Simulation summary

Calculations on a surface Cu atom (bonded to 8 Cu, and to C of the adsorbate; 0.1 Å above the adsorbate-free surface's top heavy atom; one of 3 alike) beside intact adsorbed Ru(EtCp)2 on bare Cu(100) (coverage 0.99 per nm²) with RPBE ΔSCF on r2SCAN+rVV10 geometries (remark: its lab check passed, but had no case like this; partly dissociated, with a bond stretched by over 18%) yield an E_B(Cu 2p3/2) (E_F = 0, calibrated to one experimental line) of 932.65 eV and a copper 2p3/2 core-electron binding energy shift (ΔCEBE) from the same level in the substrate of -0.16 eV.